A neutral Mo monovacancy (next to 12 Fe and 4 Mo) in Mo3RuFe8 in P3m1 (36-atom cell, from the pure elements) was studied in PET-OMat-S (machine-learned potential), where its E_form equals 3.21 eV.
Within PET-OMAD-S (machine-learned potential), a neutral W monovacancy (site 3 of 3) in NbW6Mo in P4/mmm (32-atom cell, from the pure elements) is found to have an E_form of 3.37 eV.
Within r2SCAN+D3(BJ), a neutral Se-on-Te antisite defect in Sn2Se3Te in Pm (24-atom cell, from the pure elements) is found to have an E_form of -0.56 eV.
Within r2SCAN+D3(BJ), a neutral K monovacancy in KSO4 in P-1 (24-atom cell, from the pure elements) is found to have an E_form of 6.17 eV.
A neutral Ta monovacancy (site 2 of 3) in Ta6CN2 in P-3m1 (36-atom cell, from the pure elements) was studied in DFT-PBEsol, where its E_form equals 3.09 eV.
Within LAK, a neutral In-on-Bi antisite defect in InBiO4 in P2/c (24-atom cell, from the pure elements) (remark: doubtful: it includes the strain energy of another functional's geometry) is found to have an E_form of 0.63 eV.
A neutral Ge monovacancy (4-fold site) in Sr2Cu4AlGe3 in P-4m2 (30-atom cell, from the pure elements) was studied in hybrid DFT (HSE06) (remark: doubtful: it includes the strain energy of another functional's geometry), where its E_form equals 1.92 eV.
Within optPBE-vdW, a neutral La-on-Li antisite defect (site 2 of 3) in Li3LaAt6 in C2 (30-atom cell, from the pure elements) (remark: doubtful: it includes the strain energy of another functional's geometry) is found to have an E_form of 0.85 eV.
Within SevenNet-l3i5 (machine-learned potential), a neutral Al-on-Au antisite defect in Sr2AuAl in R3m (52-atom cell, from the pure elements) is found to have an E_form of 1.12 eV.
Within r2SCAN+SOC, a neutral Ba vacancy in BaSi2 in P4332 (48-atom cell, Ba-rich) (remark: doubtful: it includes the strain energy of another functional's geometry) is found to have an E_form of 3.11 eV.
Within DFT (LDA), a neutral Cl-on-Br antisite defect (site 1 of 2) in ReCl2Br2 in Immm (30-atom cell, from the pure elements) (remark: doubtful: it includes the strain energy of another functional's geometry) is found to have an E_form of -0.17 eV.
A neutral H interstitial in D019 Mg3Y in P63/mmc (24-atom cell, Y-rich) was studied in DFT (LDA) (remark: doubtful: it includes the strain energy of another functional's geometry), where its E_form equals -0.79 eV.
Within PET-OMat-S (machine-learned potential), a neutral Ni monovacancy in TiNbNi in Ima2 (24-atom cell, from the pure elements) is found to have an E_form of 1.95 eV.
A neutral Ga-on-P antisite (site 3 of 3) in Ga8P6AsSb in Amm2 (32-atom cell, from the pure elements) was studied in DFT-PBEsol, where its E_form equals 1.89 eV.
A neutral Pb-on-Hg antisite defect in PbSn2HgTe4 in P2/m (32-atom cell, from the pure elements) was studied in BEEF-vdW (remark: doubtful: it includes the strain energy of another functional's geometry), where its E_form equals -0.83 eV.
A neutral Pd-on-Zn antisite (8-fold site) in HfPdZn4 in P4/mmm (24-atom cell, from the pure elements) was studied in SevenNet-l3i5 (machine-learned potential) (remark: doubtful: it relaxed to a cell whose proportions differ from the given one's by over 8%), where its E_form equals -0.44 eV.
A neutral Al vacancy in Al2AsSb in R-3m (28-atom cell, from the pure elements) was studied in GAM (remark: doubtful: it includes the strain energy of another functional's geometry), where its E_form equals -0.86 eV.
A neutral In monovacancy in IrZnIn2 in P6_3/mmc (32-atom cell, from the pure elements) was studied in hybrid DFT (HSE06) (remark: doubtful: it includes the strain energy of another functional's geometry), where its E_form equals 0.17 eV.
Within DFT (LDA), a neutral O interstitial defect in RbZn4P3 in R-3m (32-atom cell, from the pure elements) (remark: doubtful: it includes the strain energy of another functional's geometry) is found to have an E_form of -2.69 eV.
Within SevenNet-0+D3(BJ) (machine-learned potential), a neutral Pt monovacancy (site 2 of 3) in TiPt3SSe7 in Cm (24-atom cell, from the pure elements) is found to have an E_form of 1.90 eV.
A neutral H interstitial defect in InAl3P4 in Pm (32-atom cell, from the pure elements) was studied in MACE-MPA-0 (machine-learned potential), where its E_form equals 0.93 eV.
Within DFT-PBEsol, a neutral O monovacancy (site 2 of 4) in ZnAl4O7 in C2/c (48-atom cell, from the pure elements) (remark: doubtful: the cell isn't fully relaxed) is found to have an E_form of 5.87 eV.
A neutral H interstitial in ZnAs2 in I4122 (24-atom cell, Zn-rich) was studied in TPSS (remark: doubtful: it includes the strain energy of another functional's geometry), where its E_form equals 1.18 eV.
A neutral Se vacancy (site 1 of 7) in Cd6HgSe7 in R3m (42-atom cell, from the pure elements) was studied in PET-MAD-S 1.6 (machine-learned potential), where its E_form equals 2.99 eV.
Within DFT-PBEsol, a neutral As monovacancy (site 2 of 4) in Ga5Al3As4Sb4 in Cm (32-atom cell, from the pure elements) (remark: doubtful) is found to have an E_form of 2.82 eV.
Within MACE-MPA-0 (machine-learned potential), a neutral Zn vacancy (site 2 of 3) in Au4Zn3In in P4/mmm (32-atom cell, from the pure elements) is found to have an E_form of 0.41 eV.
A neutral Sc-on-Ir antisite defect in Sc3Ir3Ge2Si in P31m (27-atom cell, from the pure elements) was studied in DFT (r2SCAN), where its E_form equals 1.04 eV.
Within vdW-DF-cx, a neutral Rb-on-Fr antisite defect in FrRbSb3 in Fmmm (30-atom cell, from the pure elements) (remark: doubtful: it includes the strain energy of another functional's geometry) is found to have an E_form of 0.08 eV.
Within DFT (r2SCAN), a neutral P monovacancy (9-fold site) in CrNiP in P-62m (27-atom cell, from the pure elements) (remark: doubtful) is found to have an E_form of 3.12 eV.
Within PET-OMat-S (machine-learned potential), a neutral Sn vacancy in Ni2SnSb in P-6m2 (32-atom cell, from the pure elements) is found to have an E_form of 2.33 eV.
Within r2SCAN+rVV10, a neutral Sr monovacancy in Sr2PdNi3Sn4 in P-4m2 (30-atom cell, from the pure elements) is found to have an E_form of 3.76 eV.
Within hybrid DFT (HSE06), a neutral native Mg interstitial in MgZn5SeTe5 in P3m1 (36-atom cell, from the pure elements) (remark: doubtful: it includes the strain energy of another functional's geometry) is found to have an E_form of 2.07 eV.